| Formula | Symmetry | Functional | Result |
|---|---|---|---|
| NiCoSc$_{2}$ | Amm2, orthorhombic | r2SCAN meta-GGA | nearest neighbours (Co–Ni) 2.38 Å; nearest neighbours (Sc–Ni) 2.69 Å; nearest neighbours (Sc–Co) 2.70 Å |
| Cs2KPuBr6 | Fm-3m | r²SCAN+rVV10 | nearest neighbours (Pu–Br) 2.84 Å; nearest neighbours (K–Br) 3.05 Å; nearest neighbours (Cs–Br) 4.17 Å |
| In$_{3}$Au$_{2}$PtSc$_{3}$ | P$\bar{6}$2m, hexagonal | r2SCAN meta-GGA | nearest neighbours (Pt–In) 2.73 Å; nearest neighbours (Au–In) 2.81 Å; nearest neighbours (Sc–Au) 2.96 Å |
| C$_{13}$H$_{16}$N$_{4}$O$_{7}$ | P$\bar{1}$, triclinic | r²SCAN+rVV10 | nearest neighbours (H–O) 0.97 Å; nearest neighbours (H–N) 1.02 Å; nearest neighbours (C–H) 1.07 Å; nearest neighbours (C–O) 1.22 Å; nearest neighbours (C–N) 1.32 Å |